Simulation summary

Formula, Theory, Remark, Electronic dielectric constant, Static dielectric constant
amorphous 88.3SiO₂–11.7B₂O₃ (mol%), r²SCAN+rVV10, a learned potential made the glass; the cells have voids, 2.15, 3.72
amorphous 78.9SnO₂–15.8WO₃–5.3In₂O₃ (mol%), r²SCAN+rVV10, a learned potential made the glass, 4.32, 16.0
amorphous 55.5In₂O₃–26.4Ga₂O₃–18.2SnO₂ (mol%), r²SCAN+rVV10, a learned potential made the glass, 4.20, 14.3
amorphous 88.9SiO₂–11.1B₂O₃ (mol%), r²SCAN+rVV10, a learned potential made the glass; the cells have voids, 2.16, 3.77
a-Ge₂₂.₂₂Sb₂₂.₂₂Se₅₅.₅₆, r²SCAN+rVV10, a learned potential made the glass, 10.3, 21.8
amorphous 91HfO₂–9TeO₂ (mol%), r²SCAN+rVV10, a learned potential made the glass, 4.37, 18.8
amorphous 66Al₂O₃–22La₂O₃–12Y₂O₃ (mol%), r²SCAN+rVV10, a learned potential made the glass, 3.21, 12.5
amorphous 58.2SiO₂–24.1B₂O₃–17.7Na₂O (mol%), r²SCAN+rVV10, a learned potential made the glass, 2.22, 5.51
amorphous 29.3Al₂O₃–44TiO₂–22.7SiO₂–4La₂O₃ (mol%), r²SCAN+rVV10, a learned potential made the glass, 3.60, 14.2
amorphous Si82Al18 oxynitride with 68% N, r²SCAN+rVV10, a learned potential made the glass, 3.56, 7.65
a-Ge₂₅Sb₅Te₅₃S₁₇, r²SCAN+rVV10, a learned potential made the glass, 12.8, 23.9
amorphous 62.2ZnO–26.7SnO₂–11.1Ga₂O₃ (mol%), r²SCAN+rVV10, a learned potential made the glass, 4.07, 13.5
a-Ge₃₁As₁₄Se₅₅, r²SCAN+rVV10, a learned potential made the glass, 8.05, 11.8
amorphous Zn69In20Ga6Si5 oxide, r²SCAN+rVV10, a learned potential made the glass, 4.10, 12.7
amorphous In66Mg29Ge5 oxide, r²SCAN+rVV10, a learned potential made the glass, 4.04, 14.1
amorphous 43.9La₂O₃–56.1TiO₂ (mol%), r²SCAN+rVV10, a learned potential made the glass, 4.54, 24.6
amorphous 60.1HfO₂–30.1SrO–3.6Al₂O₃–6.2ZrO₂ (mol%), r²SCAN+rVV10, a learned potential made the glass, 3.81, 16.2
a-Ge₃₄Te₃₇Se₂₉, r²SCAN+rVV10, a learned potential made the glass, 11.9, 19.5
amorphous 59SnO₂–21MgO–20SiO₂ (mol%), r²SCAN+rVV10, a learned potential made the glass, 3.56, 11.8
amorphous 85.1ZnO–14.9In₂O₃ (mol%), r²SCAN+rVV10, a learned potential made the glass, 4.49, 14.5
amorphous 71.8HfO₂–14.7La₂O₃–13.5Al₂O₃ (mol%), r²SCAN+rVV10, a learned potential made the glass, 4.06, 18.9
amorphous 47.5ZrO₂–42TiO₂–10.5Nb₂O₅ (mol%), r²SCAN+rVV10, a learned potential made the glass, 5.07, 26.4
amorphous Si62Al38 oxynitride with 10% N, r²SCAN+rVV10, a learned potential made the glass, 2.57, 6.04
amorphous 72.2TiO₂–11.1Bi₂O₃–16.7PbO (mol%), r²SCAN+rVV10, a learned potential made the glass, 5.39, 31.3
a-Ge₃₅Se₃₈Te₂₇, r²SCAN+rVV10, a learned potential made the glass, 9.99, 16.4
amorphous 42.9Ta₂O₅–57.1ZrO₂ (mol%), r²SCAN+rVV10, a learned potential made the glass, 4.45, 19.5
amorphous 83.3SnO₂–12.5SiO₂–4.2Al₂O₃ (mol%), r²SCAN+rVV10, a learned potential made the glass, 3.99, 13.9
a-Si₀.₆₆Zr₀.₁₉La₀.₁₅O₁.₁₅N₀.₅₁₇, r²SCAN+rVV10, a learned potential made the glass, 3.61, 11.3
amorphous 45BaO–55TeO₂ (mol%), r²SCAN+rVV10, a learned potential made the glass, 3.54, 16.5
amorphous Si72Al28 oxynitride with 51% N, r²SCAN+rVV10, a learned potential made the glass, 3.29, 7.33
amorphous B59N41 at 3.486 g/cm³, r²SCAN+rVV10, a learned potential made the glass; the glass is under strong stress, 7.13, 11.4
amorphous 46.3Al₂O₃–37.4SiO₂–16.3K₂O (mol%), r²SCAN+rVV10, a learned potential made the glass; the cells have voids, 2.37, 7.10